Within DD-r²SCAN, the point defect Bi$_{La}$ in A-type La$_2$O$_3$ (spin magnetic moments of 0 and 1 μB in charge states +2 and +1, respectively) (remark: one charge is never the lowest (negative U)) is found to have a (+2/+1) charge transition level above the VBM of 2.29 eV and a (+2/+1) charge transition level below the CBM of 3.75 eV.